Calculated properties

At the ωB97X-D3(BJ) level, the gas-phase oxidative addition Cu(hfac) + HI → CuH(hfac)I (hfac: hexafluoroacetylacetonate) shows a Hirshfeld partial charge on the Cu atom of the first reactant of 0.47 e, an I–H interatomic distance for the bond undergoing reaction in the second reactant of 1.61 Å, a Mayer's bond order for the reacting iodine-hydrogen bond in the second-listed reactant of 0.99 and an I Hirshfeld charge (reactant 2) of -0.06 e.
According to ωB97X-D3(BJ), the gas-phase oxidative addition CuCp + CH4 → CuH(CH3)Cp has a Hirshfeld partial charge on the Cu atom of the first reactant of 0.42 e, a C–H interatomic distance for the bond undergoing reaction in the second reactant of 1.10 Å, a Mayer's bond order for the reacting carbon-hydrogen bond in the second-listed reactant of 1.00 and a C Hirshfeld charge (reactant 2) of -0.17 e.